compound	symmetry	case	functional	remark	principal ¹¹⁹Sn hyperfine coupling constant of smallest magnitude [MHz]	¹¹⁹Sn HFC tensor principal value (second largest in magnitude) [MHz]	A(¹¹⁹Sn) principal value (largest in magnitude) [MHz]
rutile SnO2	P42/mnm	Al on Sn's site next to Al on Sn's site, charge 0, spin 1, about C1 symmetry, nucleus: Sn with 6 O at 2.02 to 2.26 Å, 4.86 Å from the atom with the most spin	HSE	the isotropic part lacks core polarization	46.9	49.2	55.8
α-quartz SiO2	P3221	P on Si's site next to Sn on Si's site, charge 0, spin 1/2, about C1 symmetry, nucleus: Sn with 4 O at 1.96 to 2.17 Å, part of the defect and with the most spin	HSE	the isotropic part lacks core polarization	-15885	-15937	-16549
cubic diamond (carbon)	-	nearest-neighbor N<sub>C</sub>–Sn<sub>C</sub> pair, charge 0, spin 1/2, about Cs symmetry, nucleus: Sn with 1 N at 1.85 Å and 3 C at 1.88 to 1.92 Å, part of the defect, 2.61 Å from the atom with the most spin	HSE	the isotropic part lacks core polarization	65.9	77.5	95.2